Calculated properties

Q: What does GGA-PBEsol give for SnZr2Zn in I4/mmm (lattice fixed to that of MgZr2Sn)?
A: The electrical resistivity at 300 K is 22.5 uOhm cm.

Task: estimate the GGA-PBEsol result for GaZnCuTi in Pmmm.
Answer: electrical resistivity at 300 K 19.7 uOhm cm

Q: What does GGA-PBEsol give for MoNb in Fd-3m?
A: The electrical resistivity at 300 K is 4.8 uOhm cm.

Q: What does GGA-PBEsol give for YCuP2 in I-4m2?
A: The electrical resistivity at 300 K is 66.9 uOhm cm.